HSE06 predicts that Pd substituting for Pt (10-fold site) in CaPt4Ga6 (P-6m2) (1 in 12) has a mean density of states in a window of roughly ±0.4 eV centred on E_F of 0.308 states/eV per atom.

LDA predicts that orthorhombic InAu5PdSb (Amm2) has an E_form of -0.11 eV per atom.

PBEsol predicts that YScTe4 (C2/c) has a mean density of states in a window of roughly ±0.4 eV centred on E_F of 0.378 states/eV per atom and an energy of mixing ΔE_mix (reference states: ScTe2 and YTe2, both in space group Immm) of 11.30 meV atom⁻¹.

r²SCAN+rVV10 predicts that Mn substituting for Ti in ZrTiMoIr (F-43m) (1 in 8) has a mean density of states in a window of roughly ±0.4 eV centred on E_F of 0.667 states/eV per atom, a DOS spin polarization near E_F of 12.44 %, a total spin moment per cell of 0.909 μ_B and a highest spin magnetic moment among all atomic sites of 3.438 μ_B.

MACE-MPA-0 (machine-learned potential) gives hexagonal SnHgCa(11-20) surface (P6_3mc) (9.6 Å film) a surface energy per unit area of 0.65 J/m2.

r²SCAN-L gives a neutral vacancy on the tin sublattice (VSn) in hexagonal Sn3La10Sb3 (P-62m) (32-atom cell, from the pure elements) (remark: doubtful: it includes the strain energy of another functional's geometry) a defect formation enthalpy ΔH_f of 3.25 eV.

HSE06 predicts that a germanium dopant on an arsenic site (GeAs) (site 1 of 2) in orthorhombic Ga5InP3As3 (Pmm2) (1 in 6) has an energy of substitution of 1.73 eV.

rev-vdW-DF2 predicts that trigonal SnPdY (P31m) has a mean density of states in a window of roughly ±0.4 eV centred on E_F of 0.424 states/eV per atom.